Calculated properties

formula & method & remark & vacancy-mediated migration barrier of substitutional F on Rh sites along [001], as an F–vacancy pair [eV] & vacancy-mediated migration barrier of substitutional F on Rh sites along [1-30], as an F–vacancy pair [eV] & F interstitial migration barrier along [001] [eV] & F interstitial migration barrier along [1-30] [eV] \\
\hline
fluorine diffusion along the Σ5 (310)[001] symmetric tilt grain boundary in fcc rhodium & GGA-PBEsol & the same calculation in r2SCAN missed its lab check & 1.09 & 1.26 & 1.61 & 1.05 \\